Computed values

Formula	Symmetry	System	Theory	Remark	Result
double perovskite Cs2NaSbCl6	-	neutral O interstitial (O_{i}), 30-atom cell	DFT-HSE06	-	theoretical widest gap near the Fermi level 3.679 eV; theoretical gap between filled and empty levels 3.679 eV
LiNb<sub>3</sub>O<sub>8</sub>	Cm	Pb at the Li position, 1-in-4 replacement	DFT-r2SCAN	doubtful: the moment doesn't fit the electron count, so bands are partly filled on this k-mesh	net spin moment of the cell 0.625 μB; largest spin moment on one atom 0.111 μB